| compound | symmetry | system | theory | result |
|---|---|---|---|---|
| LiNO3 | R-3c, No. 167 | +1.6% (0001) biaxial strain | PBE+D4 | strain-induced change in total energy 1.774 meV per atom; average in-plane stress (tensile positive) 1.735 GPa |
| AlRh3Y | Pm-3m, No. 221 | - | DFT-LDA | bulk modulus B 143 GPa |